DFT results

1. aluminum nitride, substitutional Cl on the N site, charge +1, spin 1/2, about Cs symmetry, nucleus: Al with 4 N at 1.90 to 1.93 Å and 1 Al at 2.59 Å, 2.59 Å from the atom with the most spin, mean of 2 alike: DD-PBE0 on HSE06 geometries (remark: the isotropic part lacks core polarization) isotropic hyperfine parameter a for ²⁷Al 6.05 MHz, b(²⁷Al) = (A_∥ − A_iso)/2 9.22 MHz
2. α-Al2O3 in R-3c, Fe on Al's site, charge -2, spin 3/2, about C3 symmetry, nucleus: Al with 6 O at 1.89 to 1.93 Å, 2.77 Å from the atom with the most spin: DFT-HSE06 (remark: the isotropic part lacks core polarization) isotropic hyperfine parameter a for ²⁷Al -0.83 MHz, b(²⁷Al) = (A_∥ − A_iso)/2 0.91 MHz